DFT results

| compound | space group | case | theory | remark | result |
|---|---|---|---|---|---|
| Sc3RhO6 | R-3 | (01-12) surface, on: cation | DFT-r2SCAN | with the H2O split | adsorption energy E_ads of H2O on a surface metal or metalloid cation -2.89 eV; relative energy of adsorption ΔE_ad(CO) − ΔE_ad(H2O) at a surface metal or metalloid ion 0.88 eV |
| Ge4Se3S | P-1, triclinic | neutral Ge vacancy, Ge-rich chemical potentials | r2SCAN+rVV10 | - | formation energy 1.2 eV |